First-principles data

Within r2SCAN+U, Cr3Co5O16 [Cm] is found to have a mean Bader basin volume (Co) of 6.9 Å³, a mean Bader basin volume (Cr) of 6.5 Å³ and a mean Bader basin volume (O) of 11.2 Å³.

Within r2SCAN+rVV10, AgRhBa4 [C2/c] is found to have a mean Bader basin volume (Ba) of 37.6 Å³, a mean Bader basin volume (Rh) of 44.3 Å³ and a mean Bader basin volume (Ag) of 50.4 Å³.

Within r²SCAN, In3PdBa2 [Cm] is found to have a mean Bader basin volume (Ba) of 29.9 Å³, a mean Bader basin volume (Pd) of 29.3 Å³ and a mean Bader basin volume (In) of 32.3 Å³.

W2MnLa2Ba2O12 [R-3m] was studied in r2SCAN+U, where its mean Bader basin volume (Ba) equals 22.0 Å³, its mean Bader basin volume (La) equals 18.2 Å³, its mean Bader basin volume (Mn) equals 8.7 Å³, its mean Bader basin volume (W) equals 8.5 Å³ and its mean Bader basin volume (O) equals 12.7 Å³.

Ga2Ru3Mo [P4/mmm] was studied in r²SCAN, where its mean Bader basin volume (Mo) equals 13.1 Å³, its mean Bader basin volume (Ru) equals 16.1 Å³ and its mean Bader basin volume (Ga) equals 10.9 Å³.

Ho3Si3O10F [P21/c] was studied in r²SCAN, where its mean Bader basin volume (Ho) equals 12.9 Å³, its mean Bader basin volume (Si) equals 2.8 Å³, its mean Bader basin volume (O) equals 14.7 Å³ and its mean Bader basin volume (F) equals 12.7 Å³.

Within r²SCAN, ZnAu5Sc6 [Cmmm] is found to have a mean Bader basin volume (Sc) of 11.2 Å³, a mean Bader basin volume (Au) of 28.7 Å³ and a mean Bader basin volume (Zn) of 20.7 Å³.

Within r²SCAN, BaSrRh2In4 [Amm2] is found to have a mean Bader basin volume (Ba) of 26.7 Å³, a mean Bader basin volume (Sr) of 20.2 Å³, a mean Bader basin volume (Rh) of 24.5 Å³ and a mean Bader basin volume (In) of 26.2 Å³.

AgAu5 [Cmmm] was studied in r²SCAN, where its mean Bader basin volume (Ag) equals 15.1 Å³ and its mean Bader basin volume (Au) equals 17.9 Å³.

Within r²SCAN, AlGaCu2S4 [I-4] is found to have a mean Bader basin volume (Cu) of 13.8 Å³, a mean Bader basin volume (Ga) of 12.3 Å³, a mean Bader basin volume (Al) of 5.3 Å³ and a mean Bader basin volume (S) of 25.6 Å³.

Within r²SCAN, AgRhF4 [P21/c] is found to have a mean Bader basin volume (Ag) of 19.2 Å³, a mean Bader basin volume (Rh) of 11.9 Å³ and a mean Bader basin volume (F) of 11.9 Å³.

La4As3 [I-43d] was studied in r2SCAN+rVV10, where its mean Bader basin volume (La) equals 24.1 Å³ and its mean Bader basin volume (As) equals 32.4 Å³.

Within r²SCAN, Co2Sc2Ge [C2/c] is found to have a mean Bader basin volume (Sc) of 11.2 Å³, a mean Bader basin volume (Co) of 17.6 Å³ and a mean Bader basin volume (Ge) of 20.7 Å³.

Nb3SeCl7 [P3m1] was studied in r2SCAN+rVV10, where its mean Bader basin volume (Nb) equals 13.2 Å³, its mean Bader basin volume (Se) equals 27.5 Å³ and its mean Bader basin volume (Cl) equals 26.4 Å³.

Ag3Tb2CsSe5 [Cmcm] was studied in r2SCAN+rVV10, where its mean Bader basin volume (Cs) equals 35.2 Å³, its mean Bader basin volume (Ag) equals 21.6 Å³, its mean Bader basin volume (Tb) equals 16.8 Å³ and its mean Bader basin volume (Se) equals 30.5 Å³.

Within r²SCAN, OsScSrO6 [P312] is found to have a mean Bader basin volume (Sr) of 17.8 Å³, a mean Bader basin volume (Sc) of 8.4 Å³, a mean Bader basin volume (Os) of 9.4 Å³ and a mean Bader basin volume (O) of 15.5 Å³.